Computed values

When Cl replacing C in 4H-SiC (space group P63mc, no. 186) (4H polytype, hexagonal (h) C site, neutral, 1 unpaired electron) is calculated with DFT (r2SCAN), the displacement of Cl from the lattice site is 0.01 Å.